First-principles data

formula, case, functional, remark, absolute domain-to-domain energy difference of the defect [eV]
a proton bound to O at the 180° domain wall on (100) in polar orthorhombic (Pca21) HfO2, "with the tetragonal pattern kept and the polar layers in register, charge +1, defect at (0.25, 0.75, 0.25) of the non-polar parent's cell, 3-fold O site, one defect per 51 Å² of wall", PBEsol on r2SCAN+rVV10 geometries, "not checked against measurements; uncorrected for its images' field, which can attract the wall", 0.005
Al_Hf–V_O pair at the 180° (100) DW in polar o-phase HfO₂ (Pca2_1), "with the tetragonal pattern reversed and the polar layers in register, charge +1, defect at (0, 0, 0) and (-0.25, -0.25, -0.25) of the non-polar parent's cell, 3-fold O site, one defect per 51 Å² of wall", LDA on r2SCAN+rVV10 geometries, "not checked against measurements; the defect partly reverses its neighbours; uncorrected for its images' field, which can attract the wall; the defect changes its form as the wall passes", 0.016
Ba replacing Al at the 180° (10-10) DW in wurtzite-phase AlN, "IDB*-type inversion domain wall (zigzag), defect in the -1 charge state, areal defect density 1/93 Å⁻²", PBEsol on r2SCAN+rVV10 geometries, "not checked against measurements; uncorrected for its images' field, which can attract the wall", 0.000
La impurity replacing Hf at the 180° DW on (010) in the polar o-phase (Pca2_1) of Hf₀.₅Zr₀.₅O₂, "tetragonal motif maintained, polar layers lined up, layer-by-layer cation alternation along the c axis, -1 charge state, defect at x = 0, y = 0, z = 0 of the nonpolar parent cell, 1 defect per 53 Å² of domain wall", LDA on r2SCAN+rVV10 geometries, "not checked against measurements; uncorrected for its images' field, which can attract the wall", 0.000
Y_Hf–V_O pair at the 180° (100) DW in polar o-phase HfO₂ (Pca2_1), "for a complex in the +1 charge state at (0.5, 0, 0.5) and (0.25, -0.25, 0.25) of the nonpolar parent cell, one per 51 Å² of wall, 3-fold oxygen site, tetragonal distortion unreversed, polar layers in registry", r2SCAN+rVV10, "not checked against measurements; uncorrected for its images' field, which can attract the wall", 0.271
V_O at the 180° domain wall parallel to (010) in the polar orthorhombic Pca2₁ phase of HfO₂, "DW: locally Pbca (tetragonal pattern inverted, polar layers in register), charge: +2, defect position in nonpolar parent cell: (0.25, 0.25, 0.25), site: 4-fold O, DW area per defect: 53 Å²", HSE06 on r2SCAN+rVV10 geometries, "not checked against measurements; uncorrected for its images' field, which can attract the wall", 0.000
Y in place of Hf paired with a vacancy of O at the 180° domain wall on (010) in polar orthorhombic (Pca21) Hf0.5Zr0.5O2, "with the tetragonal pattern reversed and the polar layers in register, which is locally Pbca, cations ordered in planes that alternate along c, charge +1, defect at (0, 0, 0) and (0.25, -0.25, -0.25) of the non-polar parent's cell, 3-fold O site, one defect per 53 Å² of wall", HSE06 on r2SCAN+rVV10 geometries, "not checked against measurements; the defect partly reverses its neighbours; the defect changes its form as the wall passes; the defect's form is only metastable; uncorrected for its images' field, which can attract the wall", 0.118